Simulation summary

FeB-type TiSi (Pnma), -1.5% uniaxial strain along [001] by AM05 -> density of states within about 0.2 eV of the Fermi level 0.282 states/eV per atom, energy relative to the unstrained cell 3.071 meV/atom, uniaxial stress, positive in tension -4.605 GPa
orthorhombic Ni3GeSi2 (Pmm2) by PBEsol -> density of states within about 0.4 eV of the Fermi level 0.305 states/eV per atom
tetragonal ordered Sc0.5In0.25Ga0.25N (P4/mmm) by SevenNet-0 (machine-learned potential) -> volume 12 Å³/atom
monoclinic hafnia (P21/c) by r2SCAN -> calculated band gap 4.5 eV; vs experimental value: band gap 5.8 eV (monoclinic)
rhombohedral HfAl2SrO6 (R32) by PBEsol (remark: doubtful) -> hole mass (harmonic mean over directions) 1.032 m_e
hexagonal GaYO3 (P63/mmc) by PBEsol -> volume 12 Å³/atom
rhombohedral Zn2AuPd4Zr (R-3m) by r2SCAN -> volume 16 Å³/atom
trigonal InSc2N3 (P-3m1) by PBEsol -> volume 12 Å³/atom
tetragonal AgNaTe (P4/nmm) by r2SCAN -> elastic constant C13 23.25 GPa, elastic constant C33 49.13 GPa, elastic constant C44 12.94 GPa, Poisson's ratio (Hill average) 0.315, longitudinal speed of sound in a polycrystal 2.990 km/s, transverse speed of sound in a polycrystal 1.554 km/s
triclinic Fe3CrNa4O8 (P-1) by r2SCAN -> largest spin moment on one atom 4.110 μB
trigonal ordered In0.25Al0.75N (P3m1), -2.4% uniaxial strain along [0001] by PBEsol (remark: without LO-TO splitting) -> top optical phonon 820 cm-1
cubic SrSnO3 (Pm-3m) by optB88-vdW (remark: doubtful) -> hole mass (harmonic mean over directions) 1.069 m_e